crystal, symmetry, functional, field gradient Vzz (Rb) [×10²¹ V/m²], field gradient's asymmetry (Rb), quadrupole coupling size (Rb) [MHz], highest NQR line (Rb) [MHz], field gradient Vzz (Bi) [×10²¹ V/m²], field gradient's asymmetry (Bi)
Rb2BiF5, "Pnma, #62", r2SCAN, -2.24, 0.96, 7.22, 4.13, -17.0, 0.47